Computed values

CoIr (space group P4/mmm) by PET-OMat-S (machine-learned potential) (remark: doubtful: the cell and its end members may not have kept one structure) -> ΔE$_{mix}$ vs. Fm$\bar{3}$m Ir and Fm$\bar{3}$m Co 24.98 meV per atom